gas-phase protolysis Ru(CH3)Cp(CO)2 + HI → RuCpI(CO)2 + CH4; transition-state theory with Eckart tunneling on PW6B95-D3(BJ)//ωB97X-D3(BJ) (remark: the same calculation in ωB97M-V missed its lab check on rates); decadic logarithm of the reaction rate constant in cm³ per molecule per second at 100 °C in the high-pressure limit -22.4; decadic logarithm of the reaction rate constant in cm³ per molecule per second at 200 °C in the high-pressure limit -20.6; decadic logarithm of the reaction rate constant in cm³ per molecule per second at 300 °C in the high-pressure limit -19.4; decadic logarithm of the reaction rate constant in cm³ per molecule per second at 400 °C in the high-pressure limit -18.4